Computed values

Formula; System; Method; Remark; Result
non-crystalline SiO2 carrying 4.1 Si-CH3 moieties per nm²; etch step (*O)3Si(CH3) + HF(g) + H2O(g) → (*O)2SiF(CH3) + *OH + H2O(g) (HF breaking the Si-O back bond, with H2O as the proton's relay), at the Si atom initially coordinated to three O at 1.62, 1.64 and 1.67 Å and one C at 1.85 Å, breaking the 1.62 Å bond, 1.45 nm² supercell; HSE06-D3(BJ)//r2SCAN+rVV10 with a ωB97M-V cluster correction; "not checked against measurements; a better way to the gas may need less; may include the release of crowding strain; one patch of a glass that a learned potential made; one site of one small amorphous model"; energy required to desorb the volatile reaction product 0.49 eV
Si(100)-(2×1):Cl with one Cl on each dimer atom; "etch step (*Si)SiCl3 + Cl(g) → *Si• + SiCl4(g) (Cl• breaking the last Si-Si back bond; once the site has reacted with 2 Cl2; Ge in place of one of the site's Si neighbours), A = 1.18 nm² per surface cell"; RPBE//r2SCAN+rVV10; "not checked against measurements; includes the strain of a crowded layer"; desorption energy of the gaseous reaction product -0.19 eV